Computed values

Formula, Space group, Case, Method, Remark, Surface energy σ [J/m²]
SrRhBi, P21/m, "(010) surface, 6.8 Å film", PET-OMat-S (machine-learned potential), -, 0.74
ScZnSn (001) surface, Pnma, 12.3 Å thick film, DFT-PBEsol, -, 1.11
Au6Cu3Ga2 (100) surface, P-1, 13.7 Å thick film, DFT-HSE06, doubtful: it includes the strain energy of another functional's geometry, 1.01
scheelite LuNbO4 (001) surface, -, 10.7 Å thick film, MACE-MPA-0 (machine-learned potential), -, 0.77
WCo2Pt (100) surface, I-4m2, 7.3 Å thick film, EAM (force field), -, 2.33
WCuAl (0001) surface, P3112, 8.5 Å thick film, EAM (force field), -, 1.54
Ti4Co5Ag (110) surface, P4/mmm, 8.4 Å thick film, DFT-r2SCAN, -, 1.96
fluorite PaO2 (110) surface, -, 9.5 Å thick film, DFT-r2SCAN, -, 1.54
Cu2InSeS2 (010) surface, Cc, 17.4 Å thick film, DFT (LDA), doubtful: it includes the strain energy of another functional's geometry, 0.74
LiBa2AlS4 (100) surface, P21/m, 13.7 Å thick film, r²SCAN+D4, -, 0.73
YAuO, P4/nmm, "(100) surface, 9.5 Å film", DFT-PBEsol, -, 1.07
Mg3Y4Bi (11-20) surface, R-3m, 10.6 Å thick film, HSE12s, doubtful: it includes the strain energy of another functional's geometry, 0.86
ZrTa2NbN4 (11-20) surface, P-6m2, 4.5 Å thick film, DFT-HSE06, doubtful: it includes the strain energy of another functional's geometry, 2.65
MgC2 (110) surface, P42/mnm, 8.3 Å thick film, DFT-HSE06, -, 0.75
SrZn2Al5, Immm, "(010) surface, 7.3 Å film", DFT-PBEsol, -, 0.94
Hf2B3 (100) surface, Cmcm, 5.2 Å thick film, PET-MAD-S 1.6 (machine-learned potential), -, 3.69